First-principles data

Si2N2O (Cmc21), Zr migration by the interstitial mechanism, path: the lowest for long-range travel along one line, charge +2 by r²SCAN (remark: the supercell may bias an open shell's anisotropy; not checked against measurements) => ∂E_m/∂ε_biax in the (001) plane, tensile strain positive -82 meV/%, strain sensitivity of the diffusion (migration) barrier, ∂E_m/∂ε, uniaxial stress along [100], tension positive -14 meV/%